DFT results

r2SCAN run on β-Si3N4 (P63/m), Ag on Si's site (remark: this charge state isn't settled) finished: Bader charge of the Ag atom in charge state 0 = 0.95 e, Bader charge of the Ag atom in charge state -1 = 0.88 e
r2SCAN run on ZrO2 (P42/nmc), Ag on Zr's site (remark: this charge state isn't settled) finished: Bader charge of the Ag atom in charge state -1 = 1.25 e
r2SCAN run on ZnO, Ag_i defect finished: Bader charge of the Ag atom in charge state +1 = 0.50 e
r2SCAN run on diamond (C), Ag_C defect finished: Bader charge of the Ag atom in charge state +2 = 0.66 e, Bader charge of the Ag atom in charge state 0 = 0.55 e, Bader charge of the Ag atom in charge state -1 = 0.49 e, Bader charge of the Ag atom in charge state -2 = 0.41 e
r2SCAN run on zinc-blende Ge0.5Si0.5, Ag_i defect finished: Bader charge of the Ag atom in charge state +1 = 0.04 e
r2SCAN run on 4H-SiC, Ag_Si defect, lattice site of multiplicity 2 and Wyckoff letter b, bonded to 4 C, bond lengths averaging 1.89 Å finished: Bader charge of the Ag atom in charge state 0 = 0.44 e, Bader charge of the Ag atom in charge state -1 = 0.40 e, Bader charge of the Ag atom in charge state -2 = 0.33 e, Bader charge of the Ag atom in charge state -3 = 0.24 e